Compound; Symmetry; Case; Functional; Result
Cu4SnSiTe6; #8; -; MACE-MPA-0 (machine-learned potential); formation energy -0.14 eV per atom
Hf2ZrTiSe8; #12; two-dimensional (2D) nanosheet, thickness of 3 layers; rVV10; cleavage energy 0.47 J/m²
silver copper sulfide (100) surface; #62; slab thickness = 11.9 Å; r2SCAN; "mean distance to the nearest neighbour 2.325 Å; distance between the film's outermost nuclei 11.05 Å; shortest distance between two atoms 2.234 Å"
Mg2Pd5Al; #55; Pb_{Mg}, 1 out of 8; r2SCAN; substitution energy 1.47 eV